First-principles data

HSE06 on r²SCAN geometries run on amorphous 1:1:2 indium-gallium-zinc oxide, H atom (neighbours Zn at 1.80 Å (which has 3 O), In at 1.87 Å (5 O), In at 2.38 Å (4 O); nearest O at 2.63 and 2.75 Å) at an O vacancy holding one H (charge 0; as H on metal; the missing O was bonded to 3 In and 1 Zn; nearest metals Zn at 1.9 Å, In at 2.0 Å, In at 2.3 Å, In at 2.6 Å and Zn at 3.7 Å) (remark: not checked against measurements; a learned potential made the glass; it may ionize in a larger cell; this form is never the stable one in HSE06) finished: isotropic ¹H hyperfine coupling = 57 MHz, principal ¹H hyperfine value (smallest in size) = 48.8 MHz, principal ¹H hyperfine value (middle in size) = 49.8 MHz, principal ¹H hyperfine value (largest in size) = 72.4 MHz